Q: What does binary-encounter-Bethe (BEB) theory on G0W0 levels//ωB97X-D3(BJ) give for gaseous Mo(CO)5(NMe3) (name: pentacarbonyl(trimethylamine)molybdenum) (remark: not checked against measurements)?
A: The electron-impact total ionization cross section (TICS) at 50 eV is 30.2 Å², the electron-impact total ionization cross section (TICS) at 70 eV is 32.7 Å², the electron-impact total ionization cross section (TICS) at 100 eV is 32.6 Å², the electron-impact total ionization cross section (TICS) at 200 eV is 26.8 Å², the electron-impact total ionization cross section (TICS) at 500 eV is 16.2 Å² and the electron-impact total ionization cross section (TICS) at 1000 eV is 9.95 Å².

Task: estimate the RPBE on rescaled r2SCAN geometries result for fluorine trapped by the nitrogen vacancy in Ta4N3 (I4/mmm) (lowest-energy N site) (remark: not checked against measurements; includes the vacancy's move to another kind of site).
Answer: log10 of the vacancy-to-host-atom ratio at which half of the fluorine is trapped at 100 °C -12.1, log10 of the vacancy-to-host-atom ratio at which half of the fluorine is trapped at 400 °C -6.7 and log10 of the vacancy-to-host-atom ratio at which half of the fluorine is trapped at 800 °C -4.2

Task: estimate the RPBE ΔSCF on r2SCAN+rVV10 geometries result for an F atom (bonded to Al of the surface) of reacted hexafluorobutadiene (split into 2 × F (on Al) and C4F4 (on Al and Ni)) on pristine NiAl(110) (adsorbed at a surface density of 1.08 × 10¹⁴ per cm²) (remark: not checked against measurements; other products may be lower).
Answer: ΔEB(F 1s) + Φ(adsorbate-free surface), relative to gaseous C4F6 F bonded to C at 1.31 Å -6.65 eV

Q: What does binary-encounter-Bethe (BEB) theory on Hartree-Fock orbitals with an ωB97M-V threshold give for gaseous SiCl3(OSiH3) (name: trichloro(siloxy)silane) (remark: this method missed its lab check)?
A: The maximum total electron ionization cross section σ_max is 16.2 Å².